Computed values

r2SCAN gives Sc2WC3 (Immm) a bulk modulus of 235 GPa. r²SCAN+rVV10 predicts that ZrPt3 (P6_3/mmc) has a bulk modulus of 249 GPa. r2SCAN gives CaTaS3 (Pnma) a bulk modulus of 70 GPa. r²SCAN+rVV10 predicts that silicon diselenide (I-42d) has a bulk modulus of 28 GPa.